First-principles data

[PBE] TaAs [I41md]: formation energy from the elements = -0.54 eV atom⁻¹
[r2SCAN+D3(BJ)-ATM] Cs4SnGeI7Cl5 [P1]: formation energy from the elements = -1.45 eV atom⁻¹